Computed values

[r2SCAN] Al2Si2O7 (No. 227) (remark: doubtful: two programs disagree under PBEsol): hole eff. mass (directional harmonic avg.) = 1.440 m₀
[mBJ] NaAgTlAlS4 (I-4): computed electronic band gap = 1.90 eV